1. cubic calcium hexafluorozirconate: r²SCAN density 2.62 g/cm³, energy above competing phases 33 meV/atom, cohesive energy 5.74 eV/atom
2. antiperovskite La3AlN in Pm-3m: r²SCAN density 5.73 g/cm³, energy above competing phases -65 meV/atom, cohesive energy 4.92 eV/atom, states at Fermi level 0.46 per eV per atom
3. TiIn in P4/mmm: GGA-PBE density 7.01 g/cm³, energy above competing phases -19 meV/atom, cohesive energy 3.95 eV/atom, states at Fermi level 0.82 per eV per atom
4. Hf2TlC in P63/mmc: r²SCAN density 13.41 g/cm³, energy above competing phases -41 meV/atom, cohesive energy 6.33 eV/atom, states at Fermi level 0.23 per eV per atom; vs measured: density 13.65 g/cm³ (M2AX (211 MAX phase), theoretical density from lattice parameters)
5. InAl3 in No. 221: r²SCAN density 4.41 g/cm³, energy above competing phases 176 meV/atom, cohesive energy 3.12 eV/atom, states at Fermi level 0.39 per eV per atom
6. Cs2SnF6 (cesium hexafluorostannate) in No. 164: r2SCAN+rVV10 density 4.96 g/cm³, energy above competing phases -73 meV/atom, cohesive energy 4.22 eV/atom
7. Zr2TlC in P63/mmc: r²SCAN density 8.93 g/cm³, energy above competing phases -63 meV/atom, cohesive energy 6.02 eV/atom, states at Fermi level 0.28 per eV per atom; vs measured: density 9.17 g/cm³ (M2AX (211 MAX phase), theoretical density from lattice parameters)
8. ZnTe in F-43m: r2SCAN+rVV10 density 5.70 g/cm³, energy above competing phases -363 meV/atom, cohesive energy 2.63 eV/atom; vs measured: density 5645 kg/m³, or 5.645 g/cm³ (sphalerite), cohesive energy 109 kcal/mol (ZnS type, atomization enthalpy at 298 K, thermochemical cycle)
9. KInO2 in No. 166: r²SCAN density 5.33 g/cm³, energy above competing phases -117 meV/atom, cohesive energy 4.05 eV/atom
10. CaBeGe in P-6m2: r²SCAN density 3.46 g/cm³, energy above competing phases 34 meV/atom, cohesive energy 3.73 eV/atom, states at Fermi level 0.34 per eV per atom
11. SrNiH3 in No. 221: r²SCAN density 5.08 g/cm³, energy above competing phases 27 meV/atom, cohesive energy 3.15 eV/atom, states at Fermi level 0.18 per eV per atom
12. NaSbSe2 in No. 166: r2SCAN+rVV10 density 4.95 g/cm³, energy above competing phases 24 meV/atom, cohesive energy 3.06 eV/atom; vs measured: NaSbSe2 (β, NaCl type, high-temperature modification, Fm-3m): density 4.73 g/cm³ (X-ray density)
13. Sr2BiI in No. 166: r2SCAN+rVV10 density 5.27 g/cm³, energy above competing phases 14 meV/atom, cohesive energy 3.44 eV/atom
14. ThSb (thorium monoantimonide) in No. 225: r2SCAN+rVV10 density 9.18 g/cm³, energy above competing phases -46 meV/atom, cohesive energy 5.66 eV/atom, states at Fermi level 0.73 per eV per atom
15. marcasite-type iron diphosphide: r²SCAN density 5.18 g/cm³, energy above competing phases -37 meV/atom, cohesive energy 4.25 eV/atom; vs measured: density 5.07 g/cm³ (X-ray)
16. α-cesium lead bromide: r2SCAN+rVV10 density 4.73 g/cm³, energy above competing phases 36 meV/atom, cohesive energy 3.12 eV/atom; vs measured: CsPbBr3 (orthorhombic, Pnma): density 4.86 g/cm³
17. Li2SiF6 (lithium hexafluorosilicate) in No. 150: r2SCAN+rVV10 density 3.05 g/cm³, energy above competing phases -89 meV/atom, cohesive energy 4.91 eV/atom; vs measured: density 2.8 g/cm³ (hexagonal)
18. RbCu2TaTe4 in Ama2: r2SCAN+rVV10 density 6.08 g/cm³, energy above competing phases -5 meV/atom, cohesive energy 3.96 eV/atom
19. KInSe2 in No. 166: r²SCAN density 4.73 g/cm³, energy above competing phases 56 meV/atom, cohesive energy 3.13 eV/atom
20. KLiTe in P63/mmc: r2SCAN+rVV10 density 3.15 g/cm³, energy above competing phases 42 meV/atom, cohesive energy 2.90 eV/atom
21. YPtSi in No. 62: r²SCAN density 9.27 g/cm³, energy above competing phases 8 meV/atom, cohesive energy 6.11 eV/atom, states at Fermi level 0.41 per eV per atom
22. CaBeSi in No. 187: r²SCAN density 2.24 g/cm³, energy above competing phases 51 meV/atom, cohesive energy 3.89 eV/atom, states at Fermi level 0.35 per eV per atom
23. WRh3 in No. 194: r²SCAN density 14.56 g/cm³, energy above competing phases -47 meV/atom, cohesive energy 6.35 eV/atom, states at Fermi level 0.77 per eV per atom
24. KTlO2 in No. 166: r²SCAN density 7.28 g/cm³, energy above competing phases -131 meV/atom, cohesive energy 3.34 eV/atom
25. YAgZnP2 in No. 156: BEEF-vdW density 5.43 g/cm³
26. KSbS2 in No. 15: r2SCAN+rVV10 density 3.26 g/cm³, energy above competing phases -24 meV/atom, cohesive energy 3.34 eV/atom; vs measured: density 3.26 g/cm³ (monoclinic, X-ray density)
27. double perovskite Ba2YSbO6: r²SCAN density 6.44 g/cm³, energy above competing phases -110 meV/atom, cohesive energy 5.73 eV/atom
28. La3SnN in Pm-3m: r²SCAN density 6.83 g/cm³, energy above competing phases -39 meV/atom, cohesive energy 5.11 eV/atom, states at Fermi level 0.63 per eV per atom
29. CsScO2 in No. 227: r²SCAN density 3.81 g/cm³, energy above competing phases 65 meV/atom, cohesive energy 5.45 eV/atom
30. Ba2LaNbO6 in No. 12: r²SCAN density 6.18 g/cm³, energy above competing phases -17 meV/atom, cohesive energy 6.43 eV/atom
31. NaInO2 (sodium indate) in No. 166: r²SCAN density 5.70 g/cm³, energy above competing phases -171 meV/atom, cohesive energy 4.17 eV/atom
32. Tl2BeSiTe4 in No. 121: r2SCAN+rVV10 density 6.79 g/cm³, energy above competing phases 10 meV/atom, cohesive energy 3.23 eV/atom